DFT results

Crystal	Space group	Functional	Result
Cl4KU	C2/c, No. 15	r2SCAN+U	number of 3p electrons per potassium atom in filled states 6.0; band center ε_3p − E_VBM of occupied K states -13.56 eV; number of 6d electrons per uranium atom in filled states 1.9; number of 5f electrons per uranium atom in filled states 3.0; band center ε_5f − E_VBM of occupied U states -0.61 eV; number of 3p electrons per chlorine atom in filled states 5.4
Ba6NiIn2	P21/c	r2SCAN	number of 5p electrons per barium atom in filled states 6.0; centre of gravity of the occupied Ba 5p states with respect to the Fermi energy -14.36 eV; number of 3d electrons per nickel atom in filled states 9.2; centre of gravity of the occupied Ni 3d states with respect to the Fermi energy -1.56 eV; number of 5s electrons per indium atom in filled states 1.7; centre of gravity of the occupied In 5s states with respect to the Fermi energy -4.89 eV
CeK4S8Y3	R-3m, No. 166	r2SCAN+rVV10	number of 3p electrons per potassium atom in filled states 6.0; band center ε_3p − E_VBM of occupied K states -14.65 eV; number of 5d electrons per cerium atom in filled states 1.8; number of 4f electrons per cerium atom in filled states 1.2; band center ε_4f − E_VBM of occupied Ce states -0.31 eV; number of 4d electrons per yttrium atom in filled states 1.7
HfInIrPd	F-43m, No. 216	r2SCAN	number of 5s electrons per indium atom in filled states 1.1; centre of gravity of the occupied In 5s states with respect to the Fermi energy -6.96 eV; number of 5p electrons per indium atom in filled states 2.3; centre of gravity of the occupied In 5p states with respect to the Fermi energy -3.86 eV
Ge2SSe2Sn	Cmc2_1, No. 36	r2SCAN+rVV10	number of 5s electrons per tin atom in filled states 1.8; band center ε_5s − E_VBM of occupied Sn states -5.74 eV; number of 5p electrons per tin atom in filled states 1.8; number of 4s electrons per germanium atom in filled states 1.8; band center ε_4s − E_VBM of occupied Ge states -6.72 eV; number of 4p electrons per germanium atom in filled states 2.0
LaPtCuSn2	P4/nmm	r2SCAN	number of 3d electrons per copper atom in filled states 9.7; centre of gravity of the occupied Cu 3d states with respect to the Fermi energy -3.18 eV; number of 5s electrons per tin atom in filled states 1.4; centre of gravity of the occupied Sn 5s states with respect to the Fermi energy -7.83 eV; number of 5p electrons per tin atom in filled states 2.9; centre of gravity of the occupied Sn 5p states with respect to the Fermi energy -3.13 eV
Al2Y3Zn4	C2/m, No. 12	r2SCAN	number of 4d electrons per yttrium atom in filled states 2.4; centre of gravity of the occupied Y 4d states with respect to the Fermi energy -1.93 eV; number of 3d electrons per zinc atom in filled states 9.9; centre of gravity of the occupied Zn 3d states with respect to the Fermi energy -7.31 eV; number of 3p electrons per aluminum atom in filled states 2.9; centre of gravity of the occupied Al 3p states with respect to the Fermi energy -2.14 eV
Cr2InKO8	R-3, No. 148	r2SCAN	number of 3d electrons per chromium atom in filled states 3.9; band center ε_3d − E_VBM of occupied Cr states -3.36 eV; number of 2p electrons per oxygen atom in filled states 4.7; band center ε_2p − E_VBM of occupied O states -1.80 eV
BiLaPd2Sn	P4/nmm, No. 129	r2SCAN	number of 5d electrons per lanthanum atom in filled states 2.1; centre of gravity of the occupied La 5d states with respect to the Fermi energy -2.17 eV; number of 4f electrons per lanthanum atom in filled states 0.2; centre of gravity of the occupied La 4f states with respect to the Fermi energy -1.57 eV; number of 4d electrons per palladium atom in filled states 9.3; centre of gravity of the occupied Pd 4d states with respect to the Fermi energy -3.33 eV
BiCrSe2	R-3m, No. 166	r2SCAN+rVV10	number of 4p electrons per selenium atom in filled states 4.6; centre of gravity of the occupied Se 4p states with respect to the Fermi energy -3.24 eV
OZr6	Pnma, No. 62	r2SCAN	number of 4d electrons per zirconium atom in filled states 3.0; centre of gravity of the occupied Zr 4d states with respect to the Fermi energy -1.46 eV; number of 2p electrons per oxygen atom in filled states 4.8; centre of gravity of the occupied O 2p states with respect to the Fermi energy -7.08 eV
La3Ni3Sb4	I-43d, No. 220	r2SCAN	number of 5s electrons per antimony atom in filled states 1.6; centre of gravity of the occupied Sb 5s states with respect to the Fermi energy -9.16 eV; number of 5p electrons per antimony atom in filled states 3.6; centre of gravity of the occupied Sb 5p states with respect to the Fermi energy -2.52 eV
Cl6CrFr2K	Fm-3m, No. 225	r2SCAN+U+rVV10	number of 3p electrons per potassium atom in filled states 6.0; band center ε_3p − E_VBM of occupied K states -11.38 eV; number of 3d electrons per chromium atom in filled states 4.4; band center ε_3d − E_VBM of occupied Cr states -1.72 eV; number of 3p electrons per chlorine atom in filled states 5.6; band center ε_3p − E_VBM of occupied Cl states -1.25 eV
C6H8IN3O2	P-1, No. 2	r2SCAN+rVV10	number of 2p electrons per nitrogen atom in filled states 2.9; band center ε_2p − E_VBM of occupied N states -5.26 eV; number of 5p electrons per iodine atom in filled states 5.0; band center ε_5p − E_VBM of occupied I states -0.95 eV
BaCu2Sn4Sr	Amm2, No. 38	r2SCAN	number of 5p electrons per barium atom in filled states 6.0; centre of gravity of the occupied Ba 5p states with respect to the Fermi energy -13.59 eV; number of 3d electrons per copper atom in filled states 9.8; centre of gravity of the occupied Cu 3d states with respect to the Fermi energy -3.17 eV; number of 5s electrons per tin atom in filled states 1.6; centre of gravity of the occupied Sn 5s states with respect to the Fermi energy -7.30 eV
Au2Pt2Zn3	C2/m, No. 12	r2SCAN	number of 5d electrons per platinum atom in filled states 9.3; centre of gravity of the occupied Pt 5d states with respect to the Fermi energy -3.19 eV; number of 5d electrons per gold atom in filled states 9.8; centre of gravity of the occupied Au 5d states with respect to the Fermi energy -4.94 eV; number of 3d electrons per zinc atom in filled states 10; centre of gravity of the occupied Zn 3d states with respect to the Fermi energy -7.49 eV